First-principles data

Formula	Symmetry	Theory	V/N [Å³/atom]
Sb2Se2BrCl	Cm, monoclinic	rVV10	30